MgLa2N2 [I4/mmm], (101) surface, 10.8 Å film
functional: MS0
workfunction: 2.30 eV

Fe2P-type Pd2Ge
functional: GGA-PBEsol
mean density of states in a window of roughly ±0.4 eV centred on E_F: 0.238 states/eV per atom
G_VRH: 37.98 GPa
aggregate Young's modulus Y (VRH): 106.3 GPa
C11: 243.3 GPa
C12: 154.5 GPa
C13: 173.5 GPa

Y2Ga2Se [R-3m, No. 166], (11-20)-oriented surface, film thickness 4.1 Å
functional: r²SCAN
surface energy σ: 1.18 J/m²

Mg5Al9 [R-3m], neutral Mg-on-Al antisite (site 1 of 3), 56-atom cell, Mg-rich
functional: PET-OMAD-S (machine-learned potential)
formation energy E_f: 0.27 eV